Calculated properties

When a N-for-O substitution (N_O) (site 2 of 7) in orthorhombic lanthanum dititanate in Cmc21, no. 36 (3.57% N) is calculated with PBEsol, the lattice constant a is 3.912 angstrom, the unit-cell parameter b is 25.44 angstrom, the unit-cell parameter c is 5.509 angstrom, the mean shortest interatomic distance from the doping site is 1.891 angstrom and the volumetric strain based on volume per atom is 0.226 %.
When the (001) face of ordered Ge0.4Si0.6 in C2/m, no. 12 (10.6 Å film, hydrogen-capped) is calculated with PBE0@PBE, the VBM depth below vacuum is 5.49 eV.
When a Br-for-Se substitution (Br_Se) (site 3 of 4) in ordered Hf0.75Ti0.25Se2 in P2/m, no. 10 (1 in 16) is calculated with LDA, the calculated HOMO-LUMO gap is 0.000 eV.
We ran r²SCAN on BaSrTa2O6 in P4/mmm, no. 123 and found that its lattice constant a is 4.062 angstrom and its unit-cell parameter c is 8.120 angstrom.